{"compound": "rhombohedral Al4C3", "space_group": "R-3m", "system": "+1.5% biaxial strain in the (11-20) plane", "experimental value": "unstrained Al4C3 (D71, R-3m): a = 3.33, c = 24.94 Å; unstrained Al4C3 (hexagonal, R-3m): density = 2.99 g/cm³", "method": "DFT-PBEsol", "unit cell dimension a [angstrom]": 3.370, "c-axis length [angstrom]": 25.36, "volumetric mass density [g cm⁻³]": 2.908, "average nearest-neighbour interatomic distance [angstrom]": 1.980, "minimum first-shell distance around C [angstrom]": 1.942, "longest C–neighbour distance in the first coordination sphere [angstrom]": 2.214}